Computed values

* P1 Se1 Si1 (space group Pnna): r2SCAN+rVV10 E_form -0.32 eV/atom
* Au1 Ga1 Mg1 (space group P-62m): DFT (r2SCAN) calculated density 9.10 g/cm^3, decomposition energy (negative if stable) -34 meV per atom, cohesive energy E_c 3.11 eV/atom, DOS at E_F 0.27 per eV per atom
* Al2 Ge2 Mg1 (space group P-3m1): DFT (r2SCAN) E_form -0.13 eV/atom
* Na2La2Ag(BO3)3 (space group Amm2): DFT (r2SCAN) magnetic moment 0.00 Bohr magnetons per atom
* Al2 Fe1 Ga1 Mn2 (space group Amm2): DFT (r2SCAN) shear elastic modulus 74 GPa, E-modulus 182 GPa
* As2 Cd2 Sr6 Te5 (space group R-3m): r2SCAN+rVV10 E_form -1.61 eV/atom
* C3 Hf1 Zr3 (space group Pm-3m): DFT (r2SCAN) E_form -0.82 eV/atom
* Al2 Ba2 La3 O9 (space group I4/mmm): DFT (r2SCAN) calculated density 6.49 g/cm^3, decomposition energy (negative if stable) 89 meV per atom, cohesive energy E_c 6.33 eV/atom, DOS at E_F 0.19 per eV per atom
* Au2Cr3O12 (space group I41/a): r2SCAN+U cell volume per atom 26.5 Å^3/atom
* Cs2 Ir1 La4 Si11 (space group P-6m2): DFT (r2SCAN) cell volume per atom 24.5 Å^3/atom
* Si6 Ti11 V1 (space group P-31m), oxygen interstitial defect: DFT (r2SCAN) O–host binding energy for a single guest atom 2.93 eV, change in cell volume induced by one extra oxygen atom 8.6 Å³, change in total cell magnetisation on addition of one oxygen atom 0.19 μ_B
* (112) Se1 Sn2 Te1 surface (space group Pmc2_1): r2SCAN+rVV10 surface energy γ 0.39 J/m^2
* Al4 Ra1 Rh1 (space group Pmma): DFT (r2SCAN) cell volume per atom 22.6 Å^3/atom
* Al2 Mg1 N4 Si1 (space group Pmn2_1), neutral vacant nitrogen site: DFT (r2SCAN) total magnetic moment difference (cell with one vacancy minus perfect cell) 1 μ_B
* Ge2 Sn1 (space group Imma), dilute P impurity: DFT (r2SCAN) phosphorus heat of solution 0.27 eV, E_sol(P) at the solubility limit 0.37 eV, volume change per P solute atom -10.7 Å³, ΔH_sol(saturation) − ΔH_sol(elemental reference) 0.11 eV
* Cs1 Ge1 Rh1 (space group P4/nmm): DFT (r2SCAN) magnetic moment 0.00 Bohr magnetons per atom
* Fe1 I12 Pt5 (space group I-4m2): hybrid DFT (HSE06) computed energy band gap 0.97 eV
* Mg3 O12 Pb1 Ti4 (space group Im-3): DFT (r2SCAN) shear elastic modulus 120 GPa, E-modulus 302 GPa
* KPtGa6 (space group P4/mmm), (111) surface: DFT (r2SCAN) workfunction 3.17 eV
* In3 Ni1 (space group P4_2/mnm): DFT (r2SCAN) computed energy band gap 0.00 eV
* Co5 Ni10 O16 (space group R-3m): r2SCAN+U shear elastic modulus 98 GPa, E-modulus 252 GPa
* (110) N3 O7 Ti6 surface (space group Cm), slab: large: DFT (r2SCAN) H adsorption energy (r2SCAN) -0.51 eV
* AlSi12C12NH (space group P-3m1): r2SCAN+rVV10 cell volume per atom 10.3 Å^3/atom
* La2 Mo3 O12 (space group P-42_1m): DFT (r2SCAN) E_form -2.72 eV/atom [measured: La2 Mo3 O12 (monoclinic, C2/c): formation enthalpy -4324 kJ/mol]